Calculated properties

Ag2CoSiTe4 (I-4) was studied in MGGAC (remark: not the ground state), where its net spin moment equals 0.38 μB per atom.
Fe3B2 (P4/mbm) (P = 6 GPa) was studied in DFT-LDA, where its DOS within ~0.2 eV of EF equals 0.866 states/eV per atom, its spin polarization near the Fermi level equals -26.65 % and its largest atomic spin magnetic moment equals 1.667 Bohr magnetons.